Simulation summary

trigonal ordered W<sub>0.5</sub>Mo<sub>0.5</sub>Se<sub>2</sub> (P-3m1), selenium-site bromine (Br<sub>Se</sub>) (site 1 of 4), 1/24 substitution by DFT (LDA) (remark: doubtful) -> net spin magnetic moment per cell 0.000 μ_B, maximum atom-resolved spin moment 0.000 μ_B
monoclinic ordered BiI<sub>0.75</sub>Br<sub>0.25</sub> (Cm) by PBE+D3(BJ) -> m<sub>e</sub>* 0.16 m₀